Crystal	Case	Method	Remark	Result
OH-terminated m-HfO2(-111) (terminal OH: 2.3 nm⁻², bridging OH: 2.3 nm⁻²)	surface O atom (bonded to O and 3 Hf; 1.3 Å below the adsorbate-free surface's top heavy atom) beside reacted XeF2 (split into Xe (on Hf) and 2 × F (on Hf)), surface coverage 0.76 nm⁻²	PBEsol ΔSCF on r2SCAN+rVV10 geometries	its lab check passed, but had no case like this; other products may be lower; less sure, as electrons probably drifted into a level that the hole pulls down	O 1s binding energy (referenced to the vacuum level of the adsorbate-free surface, calibrated to one measured line) 538.12 eV; O 1s binding energy shift relative to the substrate peak 2.77 eV
bare Cu(111)	RuO4 adsorbed on a full inhibitor layer of 1-hexyne (bound by BuCCH → C6H9* + ½ H2; 6.1 per nm²), 1.48 nm² cell, gas at 10 Pa	transition-state theory on optB88-vdW//r2SCAN+rVV10	not checked against measurements; each molecule is taken to wait as the bound ion; it binds more strongly between the inhibitors; the adsorbed precursor is ionized, so this holds only at about one per cell; with estimated vibrations	log10 of the equilibrium fractional coverage by the intact molecule at 250 °C, ignoring reactions -2.1